First-principles data

Q: What does LDA give for B₂NP [R3m, #160] ((0001)-plane biaxial strain: -2%)?
A: The E_strain is 11.97 meV per atom and the avg. in-plane stress (+ = tension) is -11.30 GPa.

Task: estimate the HSE06 result for Ga₂Al₂Sb₃As [R3m, #160] ((112̄0)-plane biaxial strain: +1%) (remark: doubtful: it includes the strain energy of another functional's geometry).
Answer: E_strain 7.548 meV per atom

Q: What does GFN1-xTB (tight binding) give for Co₄GeSi₃ [R3, #146] ((101̄0)-plane biaxial strain: -2.4%)?
A: The E_strain is 12.52 meV per atom and the avg. in-plane stress (+ = tension) is -7.550 GPa.

Q: What does PBE+D3(BJ) give for HfSnS₂Se₂ [P3m1, #156] ((0001)-plane biaxial strain: -4.5%)?
A: The E_strain is 49.02 meV per atom and the avg. in-plane stress (+ = tension) is -7.914 GPa.